Computed values

- CuSn4AuBi4(100) surface (C2), film 9.9 angstroms in thickness: PBE+D3(BJ) (remark: doubtful: it includes the strain energy of another functional's geometry) surface energy γ 0.63 J m⁻²
- BaSrTiSnO6(100) surface (I-4), film 8.5 angstroms in thickness: PBEsol surface energy γ 1.14 J m⁻²
- B2 HfRu(110) surface, film 6.8 angstroms in thickness: PBEsol surface energy γ 2.61 J m⁻²
- PdAuSn8(010) surface (C222), film 11.5 angstroms in thickness: PET-MAD-S 1.6 (machine-learned potential) surface energy γ 0.41 J m⁻²
- BiSeI (Pnma), (010) surface, 6.3 Å film: PBEsol (remark: doubtful: it includes the strain energy of another functional's geometry) surface energy γ 0.43 J m⁻²
- beta-MoB(001) surface, film 10.7 angstroms in thickness: r2SCAN+rVV10 (remark: doubtful: it includes the strain energy of another functional's geometry) surface energy γ 3.92 J m⁻²
- Si2C (C2221), (010) surface, 7.3 Å film: PBE (remark: doubtful: the cells may differ in a second way, such as a distortion that only some of them made, so their differences needn't come from the stated change) surface energy γ 1.38 J m⁻²
- ordered Ga0.2Al0.8P(100) surface (I-4), film 17.4 angstroms in thickness: PBEsol (remark: doubtful: it includes the strain energy of another functional's geometry) surface energy γ 1.60 J m⁻²
- B2AsSb(11-20) surface (R3m), film 5.4 angstroms in thickness: PBE surface energy γ 1.19 J m⁻²
- B2 NiMn (Pm-3m), (110) surface, 4.1 Å film: PBE (remark: doubtful: it includes the strain energy of another functional's geometry) surface energy γ 1.72 J m⁻²
- HfMoN2(11-20) surface (P-6m2), film 4.5 angstroms in thickness: SevenNet-l3i5 (machine-learned potential) surface energy γ 1.62 J m⁻²
- ordered Zr0.5Ti0.5N(11-20) surface (P-6m2), film 6.1 angstroms in thickness: PBE (remark: doubtful: it includes the strain energy of another functional's geometry) surface energy γ 2.40 J m⁻²
- ordered TiGe0.5Si1.5(001) surface (P2/c), film 8.6 angstroms in thickness: PBEsol surface energy γ 2.00 J m⁻²
- sinoite (Si2N2O), (110)-oriented surface, film 9.4 angstroms in thickness: r2SCAN surface energy γ 2.05 J m⁻²
- HfZrNbN3(010) surface (Imm2), film 9.0 angstroms in thickness: PBEsol (remark: doubtful: it includes the strain energy of another functional's geometry) surface energy γ 1.82 J m⁻²
- CdSnPSb(11-20) surface (R3m), film 8.7 angstroms in thickness: PET-OMat-S+D3(BJ) (machine-learned potential) surface energy γ 0.61 J m⁻²